DFT-PBEsol run on α-cristobalite SiO2(101) at a coverage of 4.9 NH2 nm⁻², band of the antisymmetric N-H stretch of NH2 bonded to Hf and Si (one mode per cell) at the reacting site after the step N-H* + HfCl4 → N-HfCl3* + HCl, cell area 1.6 nm² (remark: not checked against measurements; one of several forms of this termination; the product may have lower forms) finished: infrared band strength per cell for out-of-plane polarisation = 8.6 km/mol
r2SCAN+rVV10 run on H/Si(001)-(2×1) (fully covered apart from the reacting sites), band of the Ge-Si stretch of SiH3 bonded to Ge (mixed with the motion of the slab's own bonds; one mode per cell) at the reacting site after the step Si2H6(g) → SiH3* + SiH3* (at neighbouring atoms of two dimers in one row (bare Si and bare Ge)), cell area 2.4 nm² (remark: not checked against measurements; this method's intensities are noisy on Si and Ge, and weak ones by twofold or more; the product may have lower forms; less sure, as it couples to atoms that were held) finished: infrared band strength per cell for out-of-plane polarisation = 0.0 km/mol